third activated complex of the reaction in which an aqueous HF₂⁻ ion breaks the silicon–nitrogen bond of the SiCN model compound Si(CH₃)₂(NH₂)-NHSiH₃, 3 further explicit waters, etchant at 1 mol/L, associative path; at this point: Si-N breaks and H transfer; B3LYP-D4/C-PCM; Si–N(leaving group) distance: 2.209 Å; magnitude of the imaginary wavenumber: 674 cm⁻¹
the third intermediate in the aqueous cleavage of the Si-N bond of SiF3-N(SiH3)2 (a cluster model of silicon nitride) by water (helped by HF), 3 further explicit waters, etchant at 1 mol/L, associative path; at this point: adduct; B3LYP-D4/C-PCM (remark: a structure keeps a stray imaginary mode); Si–N(leaving group) distance: 2.004 Å; Si–O bond distance (new bond): 1.830 Å; angle between the newly formed bond and the leaving-group bond: 87 deg
third intermediate in the aqueous cleavage of the Si-N bond of Si(NH2)3-NHBH2 (a cluster model of SiBN) by HF with H3O⁺, 3 further explicit waters, etchant at 1 mol/L, its parts already together, associative path; at this point: adduct; B3LYP-D4/C-PCM; Si–N(leaving group) distance: 1.739 Å; Si–O bond distance (new bond): 1.644 Å; angle between the newly formed bond and the leaving-group bond: 125 deg
the third intermediate in the aqueous cleavage of the Si-N bond of Si(NH2)3-NH2 (a cluster model of silicon nitride) by water (helped by H2SO4), 3 further explicit waters, etchant at 1 mol/L, its parts already together, associative path; at this point: adduct; B3LYP-D4/C-PCM; Si–N(leaving group) distance: 1.940 Å; Si–O bond distance (new bond): 1.645 Å; angle between the newly formed bond and the leaving-group bond: 93 deg
fifth intermediate in the aqueous cleavage of the Si-N bond of Si(NH2)2F-N(SiH3)2 (a cluster model of silicon nitride) by water (helped by H3PO4), 3 further explicit waters, etchant at 1 mol/L, associative path; at this point: adduct; B3LYP-D4/C-PCM; Si–N(leaving group) distance: 1.827 Å
second transition state in the aqueous cleavage of the Si-N bond of Si(OH)F2-NHSiH3 (a cluster model of silicon nitride) by HF with H3O⁺, 3 further explicit waters, etchant at 1 mol/L, its parts already together, associative path; at this point: 2 H transfers; B3LYP-D4/C-PCM; Si–N(leaving group) distance: 1.781 Å; magnitude of the imaginary wavenumber: 926 cm⁻¹
the seventh intermediate in the aqueous cleavage of the Si-N bond of Si(NH2)3-NHSi(OH)3 (a cluster model of silicon nitride) by water (helped by H3PO4), 3 further explicit waters, etchant at 1 mol/L, associative path; at this point: adduct; B3LYP-D4/C-PCM; Si–N(leaving group) distance: 1.745 Å; Si–O bond distance (new bond): 1.680 Å; angle between the newly formed bond and the leaving-group bond: 116 deg
first TS on the Si-N cleavage pathway for H₂F₃⁻ attack on the silicon nitride model cluster Si(OH)₃-NHSiH₃ (solvent: water), 3 further explicit waters, etchant at 1 mol/L, associative path; at this point: Si-F forms; B3LYP-D4/C-PCM; Si–N(leaving group) distance: 1.843 Å; magnitude of the imaginary wavenumber: 107 cm⁻¹; interatomic distance r(Si-F) for the developing bond: 2.508 Å; attack angle relative to the bond to the leaving group: 174 deg
second intermediate for Si-N bond breaking in silicon nitride wet etching (cluster model Si(NH₂)₃-NHSi(NH₂)₃, aqueous, H2O attack assisted by H₃PO₄), 3 further explicit waters, etchant at 1 mol/L, associative path; at this point: adduct; B3LYP-D4/C-PCM; Si–N(leaving group) distance: 1.775 Å; Si–O bond distance (new bond): 1.762 Å; angle between the newly formed bond and the leaving-group bond: 97 deg
fourth intermediate in the aqueous cleavage of the Si-N bond of Si(NH2)3-NHSi(OH)3 (a cluster model of silicon nitride) by F⁻, 3 further explicit waters, etchant at 1 mol/L, associative path; at this point: adduct; B3LYP-D4/C-PCM; Si–N(leaving group) distance: 2.077 Å; Si–F bond distance (new bond): 1.718 Å; angle between the newly formed bond and the leaving-group bond: 179 deg
the third transition state in the aqueous cleavage of the Si-N bond of SiF3-N(SiH3)2 (a cluster model of silicon nitride) by water (helped by HF), 3 further explicit waters, etchant at 1 mol/L, associative path; at this point: Si-O forms; B3LYP-D4/C-PCM; Si–N(leaving group) distance: 1.954 Å; magnitude of the imaginary wavenumber: 87 cm⁻¹; interatomic distance r(Si-O) for the developing bond: 3.042 Å; attack angle relative to the bond to the leaving group: 86 deg
the second transition state in the aqueous cleavage of the Si-N bond of Si(OH)F2-NHSiH3 (a cluster model of silicon nitride) by HF, 3 further explicit waters, etchant at 1 mol/L, associative path; at this point: H transfer; B3LYP-D4/C-PCM; Si–N(leaving group) distance: 1.796 Å; magnitude of the imaginary wavenumber: 956 cm⁻¹
the first intermediate in the aqueous cleavage of the Si-N bond of Si(NH2)2-NH in the ring Si(NH2)2NH(SiH2NH)2 (a cluster model of silicon nitride) by HF with H3O⁺, 3 further explicit waters, etchant at 1 mol/L, its parts already together, associative path; at this point: adduct; B3LYP-D4/C-PCM; Si–N(leaving group) distance: 1.738 Å; Si–F bond distance (new bond): 1.644 Å; angle between the newly formed bond and the leaving-group bond: 122 deg
second intermediate in the aqueous cleavage of the Si-N bond of Si(OSi(OH)3)(OH)2-NHSiH3 (a cluster model of nitride with silica on it) by HF2⁻, 3 further explicit waters, etchant at 1 mol/L, associative path; at this point: adduct; B3LYP-D4/C-PCM; Si–N(leaving group) distance: 2.013 Å; Si–F bond distance (new bond): 1.728 Å; angle between the newly formed bond and the leaving-group bond: 176 deg
third intermediate in the aqueous cleavage of the Si-N bond of Si(NH2)3-NH2 (a cluster model of silicon nitride) by water (helped by H2PO4⁻), 3 further explicit waters, etchant at 1 mol/L, associative path; at this point: adduct; B3LYP-D4/C-PCM; Si–N(leaving group) distance: 1.981 Å
first transition state for Si-N bond cleavage in the silicon nitride cluster model Si(NH₂)₂F-NHSiH₃ by NH₃ in water, 3 further explicit waters, etchant at 1 mol/L, associative path; at this point: Si-O forms and H transfer; B3LYP-D4/C-PCM (remark: the vibrations don't confirm a saddle); Si–N(leaving group) distance: 1.709 Å; magnitude of the imaginary wavenumber: 27 cm⁻¹; interatomic distance r(Si-O) for the developing bond: 2.761 Å; attack angle relative to the bond to the leaving group: 79 deg